DFT results

According to r2SCAN+rVV10, a surface Rh atom (bonded to H and 9 Rh, and to C of the adsorbate; level with the adsorbate-free surface's top heavy atom) beside reacted SiMe3Cl (split into C2H6Si (on Rh), CH3 (on Rh) and Cl (on Rh)) on bare Rh(111) (coverage 1.01 per nm²) (remark: other products may be lower) has a length of the Rh–H bond of 1.83 Å, a shortest Rh–Rh bond length of 2.62 Å, a maximum Rh–Rh bond length of 2.75 Å and a Rh–C(ads) bond length of 2.31 Å.